First-principles data

wurtzite GaN (P63mc), Mn on Ga's site next to interstitial F, charge +2, spin 1/2, about Cs symmetry, nucleus: N with 1 Mn at 1.56 Å and 1 Ga at 2.03 Å, 1.56 Å from the atom with the most spin / r²SCAN on HSE06 geometries (remark: may be spin-contaminated; in a test radical the isotropic part was over 25% off the all-electron value) / ¹⁴N isotropic hyperfine coupling constant: -24.6 MHz / axial part b of the ¹⁴N hyperfine interaction (A∥ = a_iso + 2b): -15.1 MHz
aluminum nitride (AlN), defect pair of a B-on-Al substitution and a B-on-Al substitution, charge -1, spin 1/2, about C1 symmetry, nucleus: N with 1 B at 1.58 Å and 3 Al at 1.91 to 1.92 Å, 1.58 Å from the atom with the most spin / PBEsol on HSE06 geometries (remark: this charge is never the stable one) / ¹⁴N isotropic hyperfine coupling constant: 13.3 MHz / axial part b of the ¹⁴N hyperfine interaction (A∥ = a_iso + 2b): 1.86 MHz / quadrupolar coupling constant CQ for nitrogen-14: 1.34 MHz / Voronoi atomic spin population ρ: 0.047 electrons
h-BN (P63/mmc), Si on B's site next to a vacancy of N, at the measured lattice, charge +1, spin 1/2, about C2 symmetry, nucleus: N with 3 B at 1.42 to 1.47 Å, 1.42 Å from the atom with the most spin, mean of 2 alike / HSE06 hybrid DFT / ¹⁴N isotropic hyperfine coupling constant: 2.17 MHz / axial part b of the ¹⁴N hyperfine interaction (A∥ = a_iso + 2b): 0.90 MHz / quadrupolar coupling constant CQ for nitrogen-14: -0.54 MHz / asymmetry parameter η: 0.61 / Voronoi atomic spin population ρ: 0.005 electrons / atomic s spin population ρs (PAW sphere): 0.001 electrons